{"compound": "lithium calcium germanate", "space_group": "I4̄2m", "method": "DFT-r2SCAN", "bulk modulus B [GPa]": 93}
{"compound": "CsCd₄P₃", "space_group": "P4/mmm", "method": "DFT-r2SCAN", "computed bandgap energy [eV]": 0.80}
{"compound": "NaAuTe₂", "space_group": "P4/mbm", "method": "r²SCAN+rVV10", "E_f [eV per atom]": -0.42}
{"compound": "B2 LiTl", "method": "PBEsol with the coupling to phonons, with spin-orbit coupling", "Sommerfeld constant γ calculated with spin-orbit interaction [mJ/(mol K²)]": 2.32}
{"compound": "RbAuO₂", "space_group": "Cmcm", "method": "DFT-r2SCAN", "electron band mass [m0]": 1.34}
{"compound": "TlGe₃TeI₅", "space_group": "Pm", "method": "DFT-HSE06", "computed smallest valence-to-conduction band separation at the same k-point [eV]": 2.05}
{"compound": "CaAgSn", "space_group": "Pnma", "method": "DFT-r2SCAN", "total magnetic moment per atom [μ_B/atom]": 0.00}
{"compound": "sodium zinc fluoride", "space_group": "R3c", "method": "DFT-r2SCAN", "ε∞ (r2SCAN)": 2.16}